Computed values

When the La-Gd-Pt-Bi compound LaGdPt2Bi2 (P-4m2) (superlattice period 1 + 1) is calculated with HSEsol, the calculated energy band gap is 0.00 eV. We ran DFT (PBEsol) on Ge1 Ni4 Si3 (Pm) and found that its average DOS within approximately ±0.4 eV of the Fermi level is 0.281 states/eV per atom.